Calculated properties

(110)-oriented GaLiNa2As2 surface (space group Cmce), film 4.6 angstroms in thickness by HSE06@PBE => calculated E_gap 1.41 eV